Simulation summary

WC predicts that Na4Si3Ge (Pmm2) (-0.5% biaxial strain in the (010) plane) has a density of states within about 0.2 eV of the Fermi level of 0.260 states/eV per atom.
DFT-PBEsol gives BaVMnP2 (I-4m2, #119) (biaxially strained by -2.25% in the (001) plane, cell otherwise fixed) a density of states within about 0.2 eV of the Fermi level of 0.573 states/eV per atom, a spin polarisation near the Fermi level of -20.92 %, a largest spin moment on one atom of 1.394 μB, an energy relative to the unstrained cell of 7.528 meV/atom and a mean in-plane stress, positive in tension of -3.028 GPa.
DFT (r2SCAN) predicts that Ir4CoAl5 (P4/mmm, #123) ((001)-plane biaxial strain: -1.2%) has a density of states within about 0.2 eV of the Fermi level of 0.186 states/eV per atom, a spin polarisation near the Fermi level of 42.10 %, an energy relative to the unstrained cell of 3.994 meV/atom and a mean in-plane stress, positive in tension of -3.849 GPa.
vdW-DF-C09 gives SrPdNiGa5 (Imm2) (+6.75% shear strain between [100] and [001]) a density of states within about 0.2 eV of the Fermi level of 0.307 states/eV per atom.
rev-vdW-DF2 gives PtWS4 (R-3m, #166) a density of states within about 0.2 eV of the Fermi level of 0.218 states/eV per atom.
SCAN gives L10 VRh a density of states within about 0.2 eV of the Fermi level of 1.021 states/eV per atom and a mean Fermi velocity of 4.542 10⁵ m/s.
DFT-PBEsol gives TaRh3 (P63/mmc, #194) a density of states within about 0.2 eV of the Fermi level of 0.646 states/eV per atom.
LAK predicts that CuInSn (F-43m, #216) (uniaxial [100] strain of +2%) has a density of states within about 0.2 eV of the Fermi level of 0.319 states/eV per atom and a mean Fermi velocity of 11.48 10⁵ m/s.
DFT (LDA) gives SrAuP (I-4m2, #119) a density of states within about 0.2 eV of the Fermi level of 0.197 states/eV per atom.
vdW-DF-C09 gives Ti2MoSe2Te4 (P3m1, #156) (using the W2MoSe2Te4 cell parameters) a density of states within about 0.2 eV of the Fermi level of 0.577 states/eV per atom.
MS-B86bl predicts that WCo3Si5 (I-4m2, #119) ((001)-plane biaxial strain: +1.6%) has a density of states within about 0.2 eV of the Fermi level of 0.278 states/eV per atom.
r2SCAN+rVV10 gives LaPb (Pm-3m) a density of states within about 0.2 eV of the Fermi level of 1.327 states/eV per atom and a mean Fermi velocity of 4.099 10⁵ m/s.
DFT-PBEsol gives MnP-type molybdenum monoarsenide (Pnma, #62) (+1.5% axial strain along [010] at fixed cross-section) a density of states within about 0.2 eV of the Fermi level of 0.582 states/eV per atom, an energy relative to the unstrained cell of 2.819 meV/atom and a uniaxial stress, positive in tension of 3.617 GPa.
WC predicts that FeCoPb (P63/mmc, #194) has a density of states within about 0.2 eV of the Fermi level of 1.080 states/eV per atom, a spin polarisation near the Fermi level of -62.95 % and a largest spin moment on one atom of 2.774 μB.
rVV10 gives MnFe4Co2Ni (I4/mmm, #139) a density of states within about 0.2 eV of the Fermi level of 1.038 states/eV per atom, a spin polarisation near the Fermi level of -29.43 %, a largest spin moment on one atom of 2.661 μB, a magnetocrystalline anisotropy (positive for an easy axis) of 0.010 meV/atom, a magnetocrystalline anisotropy per volume (positive for an easy axis) of 0.133 MJ/m³ and an orbital moment of the most magnetic element of 0.056 μB.
hybrid DFT (HSE06) predicts that Ca3HgO (Pm-3m, #221) has a density of states within about 0.2 eV of the Fermi level of 0.423 states/eV per atom.
DFT-PBEsol gives Pt2Si3 (P-3m1, #164) a density of states within about 0.2 eV of the Fermi level of 0.422 states/eV per atom.
WC gives Y2Pt3Pd3 (Pmmm, #47) ((001)-plane biaxial strain: +3%) a density of states within about 0.2 eV of the Fermi level of 0.716 states/eV per atom.
DFT (r2SCAN) predicts that hexagonal niobium disilicide (biaxially strained by +3% in the (10-10) plane, cell otherwise fixed) has a density of states within about 0.2 eV of the Fermi level of 0.384 states/eV per atom, an energy relative to the unstrained cell of 37.32 meV/atom and a mean in-plane stress, positive in tension of 12.90 GPa.
r2SCAN+rVV10 predicts that Ti3MoCo2Si3 (Amm2, #38) has a density of states within about 0.2 eV of the Fermi level of 0.541 states/eV per atom.
DFT-PBEsol gives BaYCu2Ga2 (P-3m1, #164) (uniaxial [1-100] strain of -1.2%) a density of states within about 0.2 eV of the Fermi level of 0.723 states/eV per atom, an energy relative to the unstrained cell of 0.711 meV/atom and a uniaxial stress, positive in tension of -0.894 GPa.
vdW-DF3-opt2 predicts that Pd3SeS3Te2 (P3m1, #156) has a density of states within about 0.2 eV of the Fermi level of 0.471 states/eV per atom.
DFT (r2SCAN) predicts that Ga4NAs2Sb (R3m, #160) has a density of states within about 0.2 eV of the Fermi level of 0.094 states/eV per atom.
DFT-PBEsol gives LaIn2 (P6/mmm, #191) (using the GdIn2 cell parameters) a density of states within about 0.2 eV of the Fermi level of 0.644 states/eV per atom and a mean Fermi velocity of 4.555 10⁵ m/s.
WC gives TaCoCu4 (F-43m) a density of states within about 0.2 eV of the Fermi level of 0.415 states/eV per atom.
SCAN+rVV10 gives CoCuSn3 (P63mc, #186) a density of states within about 0.2 eV of the Fermi level of 0.372 states/eV per atom.
DFT-PBEsol gives VSi3C4 (R3m) a density of states within about 0.2 eV of the Fermi level of 0.329 states/eV per atom, a spin polarisation near the Fermi level of -8.95 % and a largest spin moment on one atom of 0.378 μB.
MN12-SX gives barium bismuthate (Pm-3m, #221) a density of states within about 0.2 eV of the Fermi level of 0.122 states/eV per atom.
TPSS predicts that Tl5AgO2Te (P4/mmm, #123) has a density of states within about 0.2 eV of the Fermi level of 0.161 states/eV per atom.
DFT (r2SCAN) predicts that CaAg2Ga3 (P6/mmm, #191) has a density of states within about 0.2 eV of the Fermi level of 0.260 states/eV per atom.
DFT-PBEsol predicts that L12 ZrIr3 has a density of states within about 0.2 eV of the Fermi level of 0.687 states/eV per atom, a mean Fermi velocity of 5.194 10⁵ m/s, a shear modulus (Hill average) of 166.7 GPa, a Young's modulus (Hill average) of 422.1 GPa, an elastic constant C11 of 446.9 GPa and an elastic constant C12 of 227.1 GPa.
HSEsol gives AlB2-type zirconium diboride (uniaxial [1-100] strain of -2%) a density of states within about 0.2 eV of the Fermi level of 0.078 states/eV per atom, an energy relative to the unstrained cell of 7.788 meV/atom and a uniaxial stress, positive in tension of -12.61 GPa.